Computed values

trigonal MgHg<sub>3</sub>S<sub>4</sub> (space group P3m1, #156), [1-100]–[0001] shear strain: +6.75% by DFT-HSE06 => calculated VBM–CBM gap 0.95 eV